{"compound": "h-W2N3", "system": "1.5 GPa", "method": "rVV10", "mean atomic volume [Å³ per atom]": 11.4}
{"compound": "Mn2Cl2BrI", "space_group": "Cm", "system": "↑↑↓ spin order", "method": "PBEsol", "calculated band-gap energy [eV]": 1.23}
{"compound": "Ti3MoRh2", "space_group": "P-3m1", "method": "PBEsol", "length of lattice vector a [Å]": 4.359, "c [Å]": 10.65, "calculated density [g/cm³]": 8.438, "average nearest-neighbor distance [Å]": 2.624}
{"compound": "BaSrNb4O12", "space_group": "P2/m", "system": "biaxially strained by -1.2% in the (100) plane", "method": "PBEsol", "remark": "doubtful", "hole eff. mass (directional harmonic avg.) [m_e]": 1.746}
{"compound": "H6SeSBr2", "space_group": "R3m", "system": "biaxially strained by +0.5% in the (0001) plane", "method": "MACE-MPA-0+D3(BJ) (machine-learned potential)", "strain energy Es [meV/atom]": 0.060, "average in-plane stress (σxx + σyy)/2 (tensile > 0) [GPa]": 0.108}
{"compound": "Ni2HfGe2", "space_group": "I4/mmm", "method": "LDA", "electronic density of states near the Fermi level (within about 0.2 eV) [states/eV per atom]": 0.563}
{"compound": "BaSrZr2O6", "space_group": "R3m", "method": "rigid-ion Morse (force field)", "remark": "doubtful", "Voigt–Reuss–Hill shear modulus [GPa]": 102.8, "polycrystalline Young's modulus (Hill) [GPa]": 259.3, "Poisson's ratio νH in the Hill approximation": 0.261, "polycrystalline longitudinal elastic wave velocity vl [km/s]": 7.449, "transverse wave speed cT in a polycrystalline solid [km/s]": 4.235, "Debye temperature derived from elastic moduli [K]": 573.7}
{"compound": "Ga4NP2Sb", "space_group": "Pmm2", "method": "v2-sregTM", "electronic density of states near the Fermi level (within about 0.2 eV) [states/eV per atom]": 0.145}